Computed values

underdense amorphous InGaZnO4 of density 5.53 g/cm³, O atom (neighbours Ga at 1.83 Å (which has 4 O), In at 2.07 Å (5 O), In at 2.27 Å (5 O); 2.6 Å from the defect) at interstitial H (charge -1; as H on metal; nearest metals In at 1.9 Å, In at 2.0 Å, In at 3.6 Å, In at 3.7 Å and In at 3.7 Å) by HSE06 ΔSCF on r2SCAN geometries (remark: not checked against measurements; a learned potential made the glass; usually not the lowest form at this charge; without the cell's charged background, about 0.2 eV higher per unit of positive charge) => EB(O 1s) − ⟨EB(O 1s, defect-free film)⟩ -0.65 eV